Crystal & Symmetry & System & Functional & Remark & Surface formation energy [J m⁻²] \\
\hline
(0 1 0)-oriented Al1 Nb1 O7 Sc2 surface & Cm & film 4.4 angstroms in thickness & r²SCAN+rVV10 & - & 1.6 \\
(11$\bar{2}$0)-oriented Pb3 Se2 Sn2 Te3 surface & R3m & film 8.8 angstroms in thickness & PET-OMat-S (machine-learned potential) & - & 0.2 \\
(1 0 0)-oriented Cs2 F5 O1 V1 surface & I4mm & film 6.2 angstroms in thickness & optPBE-vdW & doubtful: it includes the strain energy of another functional's geometry & 0.2 \\
(1 1 0)-oriented Cu1 Ga1 Hf2 surface & Fm$\bar{3}$m & film 9.2 angstroms in thickness & mBEEF & doubtful: it includes the strain energy of another functional's geometry & 1.7 \\
IrNi & R-3m & (10-10) surface, 4.6 Å film & HSE & doubtful: it includes the strain energy of another functional's geometry & 2.8 \\
rhodium sesquioxide(II) & - & (0 1 0) surface, film 10.3 angstroms in thickness & PET-OMat-S (machine-learned potential) & - & 1.4 \\
(10$\bar{1}$0)-oriented Pd2 Y3 Zn1 surface & P$\bar{3}$m1 & film 8.5 angstroms in thickness & GGA-PBEsol & - & 1.2 \\
(1 0 0)-oriented Ag1 Pd2 Ti2 surface & P4/mbm & film 7.4 angstroms in thickness & optB88-vdW & doubtful: it includes the strain energy of another functional's geometry & 2.0 \\
LaZnSi & P63/mmc & (11-20) surface, 8.3 Å film & SevenNet-l3i5 (machine-learned potential) & - & 1.1 \\
Y3AsS2 & Immm & (100) surface, 3.9 Å film & HSEsol & doubtful: it includes the strain energy of another functional's geometry & 1.3 \\
(11$\bar{2}$0)-oriented Ge2 Te3 surface & R$\bar{3}$m & film 4.1 angstroms in thickness & mBEEF & doubtful: it includes the strain energy of another functional's geometry & 0.2 \\
(1 0 0)-oriented Mo1 Pt4 surface & I4/m & film 6.2 angstroms in thickness & r²SCAN & - & 2.7 \\